{"compound": "cotunnite-type lead dibromide", "space_group": "Pnma, No. 62", "system": "hole transport", "method": "HSE06 + SOC", "Seebeck coefficient at 600 K (doping 1e+18 per cm³) [μV/K]": 820, "Seebeck coefficient at 600 K (doping 1e+19 per cm³) [μV/K]": 622, "Seebeck coefficient at 600 K (doping 1e+20 per cm³) [μV/K]": 423, "Seebeck coefficient at 600 K (doping 1e+21 per cm³) [μV/K]": 224}
{"compound": "rock-salt thulium bismuthide", "system": "conduction electrons", "method": "HSE06", "Seebeck coefficient at 600 K (doping 1e+18 per cm³) [μV/K]": -11, "Seebeck coefficient at 600 K (doping 1e+19 per cm³) [μV/K]": -11, "Seebeck coefficient at 600 K (doping 1e+20 per cm³) [μV/K]": -12, "Seebeck coefficient at 600 K (doping 1e+21 per cm³) [μV/K]": -17}